When Br<sub>2</sub>Cr (#136) is calculated with r2SCAN+rVV10, the heat of formation is -1.2 eV atom⁻¹. In the lab, Br2Cr (monoclinic, C2/m) shows a formation enthalpy of -302.1 kJ/mol (298 K).

We ran DFT-HSE06 on Ta3NbZn4 (I4mm) and found that its computed E<sub>gap</sub> is 0.0 eV.

When the (11-20) surface of Pd3Ge4 (R-3m) (9.8 Å film) is calculated with DFT-PBEsol, the work function φ is 4.7 eV.

When a 2D slab of BrCoSe (#12) (4L) is calculated with mBEEF, the ionization potential is 6.1 eV.

We ran DFT-r2SCAN on neutral Al<sub>i</sub> in Al<sub>3</sub>Ni<sub>2</sub>Ta (#123) (24-site supercell) (remark: doubtful: a label or description may not fit the structure that was computed) and found that its near-Fermi-level density of states (DOS, window half-width ≈ 0.4 eV) is 0.297 states/eV per atom.

When the (110) surface plane of indium gallium aluminum selenide (In2GaAlSe6) (C2/c, no. 15) (8.7 Å thick film) is calculated with DFT (LDA), the computed E<sub>gap</sub> is 1.3 eV.

When O<sub>4</sub>TiV(001) (#51) (9.4 Å thick layer) is calculated with BEEF-vdW, the work function φ is 5.2 eV.

We ran DFT-PBEsol on Sr2MgH6 (P-3m1) (remark: doubtful: two programs disagree under PBEsol) and found that its strong optical absorption onset E<sub>onset</sub> at 10 μm⁻¹ is 3.458 eV.

We ran optPBE-vdW on a (110) surface slab of BiGaSn (t ≈ 12 Å, outermost Ga atoms replaced with In) and found that its near-Fermi-level density of states (DOS, window half-width ≈ 0.2 eV) is 0.496 states/eV per atom.

We ran DFT-PBEsol on BaSSe<sub>2</sub> (#113) (remark: without LO-TO splitting) and found that its highest-frequency Γ mode without LO–TO splitting is 352 1/cm.

We ran DFT (LDA) on neutral V<sub>Mg</sub> (site 3 of 3) in Mg<sub>3</sub>S<sub>4</sub>Te<sub>2</sub>Zn<sub>3</sub> (#156) (36-site supercell) (remark: doubtful) and found that its computed largest eigenvalue gap in the neighborhood of the Fermi level is 0.419 eV.

We ran rev-vdW-DF2 on MoNbSSe<sub>5</sub>W (#8) and found that its heat of formation is -0.8 eV atom⁻¹.